DFT results

hexagonal Ca5Pb3 intermetallic in P6_3/mcm, no. 193, r2SCAN structure
functional: LAK
Fermi velocity averaged over the Fermi surface: 2.68 ×10⁵ m/s

hexagonal calcium nickel arsenide Ca2Ni12As7 in P-6, no. 174, r2SCAN structure
functional: r2SCAN + SOC
Fermi velocity averaged over the Fermi surface: 2.38 ×10⁵ m/s